DFT results

rutile SnO2 (#136), N replacing O, charge -1, atom: Sn with 1 N at 2.01 Å and 5 O at 2.09 to 2.10 Å, 2.0 Å from the defect
functional: r2SCAN
Sn Bader charge q (ground state): 2.49 e
Δq_Bader(Sn) relative to the pristine bulk: -0.09 e